Simulation summary

Pd6NiIn5(001) surface (#71) (thickness t = 6.5 Å) was studied in r2SCAN+rVV10, where its density of states N(E) averaged over approximately E_F ± 0.2 eV equals 0.443 states/eV per atom.
Within N12, a Se_i^0 center in In3Se2 (#43) (periodic cell with 30 atoms) is found to have a density of states N(E) averaged over approximately E_F ± 0.4 eV of 0.274 states/eV per atom.
Within PET-MAD-S 1.6 (machine-learned potential), Sr6SiSn2(10-10) surface (#189) (thickness t = 22.4 Å) is found to have a surface energy of 0.65 J m⁻².
Within r2SCAN, an isolated sheet of Ca2PbI6 (#162) (1 layer thick) is found to have a computed minimum direct energy gap of 4.044 eV.
Within r2SCAN, a Cl_Te center in Cu2HgSnTe4 (#121) (1 of 16 replaced) is found to have a substitutional energy of -0.27 eV.
MoCr(010) surface (#65) (thickness t = 6.4 Å) was studied in optB86b-vdW, where its computed bandgap equals 0.00 eV.
SrHN(110) surface (#107) (thickness t = 10.6 Å) was studied in rev-vdW-DF2 (remark: doubtful: it includes the strain energy of another functional's geometry), where its surface energy equals 0.33 J m⁻².
An As_Pb center (9-fold site) in Th5Pb4 (#193) (1 of 16 replaced) was studied in SCAN+rVV10, where its density of states N(E) averaged over approximately E_F ± 0.4 eV equals 0.758 states/eV per atom.
Ta4SbS7 (#164) (dopants far apart) was studied in HSE03+SOC, where its density of states N(E) averaged over approximately E_F ± 0.4 eV equals 0.516 states/eV per atom.
An Ir_Co center (site 1 of 3) in RuCo5Al6 (#12) (1 of 15 replaced) was studied in PET-OMat-S (machine-learned potential), where its substitutional energy equals -0.67 eV.
A neutral Ni-on-Co antisite in Fe5Co2Ni (I4/mmm) (32-atom cell) was studied in PBEsol, where its density of states N(E) averaged over approximately E_F ± 0.4 eV equals 0.943 states/eV per atom, its spin polarization near the Fermi level equals -55.40 %, its total spin magnetic moment of the cell equals 68.12 Bohr magnetons and its largest atomic spin magnetic moment equals 2.699 Bohr magnetons.
Within vdW-DF2, Lu5Ir2(001) surface (#15) (thickness t = 10.4 Å) is found to have a computed bandgap of 0.00 eV.
Zr2TiIr2In3(010) surface (#38) (thickness t = 6.4 Å) was studied in r2SCAN, where its density of states N(E) averaged over approximately E_F ± 0.2 eV equals 0.821 states/eV per atom.
NaRuPb2O6(001) surface (#14) (thickness t = 16.1 Å) was studied in PBEsol, where its magnetization M equals 0.10 μ_B/atom.
ZrRh3Ge2 (#194) was studied in PBEsol (remark: without LO-TO splitting), where its highest-frequency Γ mode without LO–TO splitting equals 253 cm⁻¹.
A V_Ta^0 center in a sheet of PtTa2Se6 (27-atom supercell, elemental reference states) was studied in PET-OMat-S (machine-learned potential), where its formation energy equals 4.83 eV.
Within r2SCAN, Cl substituting for Se in Au3VSe4 (P-43m) (1 in 16) (remark: doubtful: the run may have ended in a false, metastable or unconverged electronic or spin state) is found to have a total spin magnetic moment of the cell of 1.046 Bohr magnetons and a largest atomic spin magnetic moment of 1.358 Bohr magnetons.
A Hf_Nb center (site 2 of 3) in ZrNb5C5 (#2) (1 of 15 replaced) was studied in HSE06 (remark: doubtful: it includes the strain energy of another functional's geometry), where its substitutional energy equals -0.42 eV.
A neutral H interstitial in BaCaRu2O8 (R-3) (36-atom cell) was studied in r2SCAN, where its total spin magnetic moment of the cell equals 11 Bohr magnetons and its largest atomic spin magnetic moment equals 0.941 Bohr magnetons.
Within PET-OMAD-S (machine-learned potential), a B_i^0 center in ordered W0.75Mo0.25Ru3 (#25) (32-atom supercell, elemental reference states) is found to have a formation energy of 0.20 eV.
Within PET-OMat-S (machine-learned potential), a Pb_Se^0 center (site 1 of 3) in ordered PbS0.2Se0.6Te0.2 (#8) (30-atom supercell, elemental reference states) is found to have a formation energy of 2.66 eV.
Within TM, a Vac_Nb^0 center (14-fold site) in Nb3VRu4 (#123) (32-atom supercell, elemental reference states) (remark: doubtful: it includes the strain energy of another functional's geometry) is found to have a formation energy of 2.42 eV.
A Nb_i^0 center in Nb3Ni5Sb5 (#5) (26-atom supercell, elemental reference states) was studied in PET-OMat-S (machine-learned potential), where its formation energy equals 0.16 eV.
Within mBEEF, a Cd_Sn center in Zr3Nb2Sn3 (#193) (1 of 12 replaced) (remark: doubtful: it includes the strain energy of another functional's geometry) is found to have a substitutional energy of 1.39 eV.